GFN1-xTB (tight binding) run on Nb5Se2 [I4/mmm] (remark: doubtful: it relaxed to a cell whose proportions differ from the given one's by over 8%) finished: lowest optical phonon frequency at Γ (imaginary shown as negative) = 52.33 cm^-1
PET-OMAD-S+D3(BJ) (machine-learned potential) run on C8H6O4 [P-1] finished: lowest optical phonon frequency at Γ (imaginary shown as negative) = 72.62 cm^-1
PET-OMat-S (machine-learned potential) run on Co3Se2 [Cmcm] finished: lowest optical phonon frequency at Γ (imaginary shown as negative) = 65.71 cm^-1
PET-OMAD-S (machine-learned potential) run on Ir7In [Fm-3m] finished: lowest optical phonon frequency at Γ (imaginary shown as negative) = 89.43 cm^-1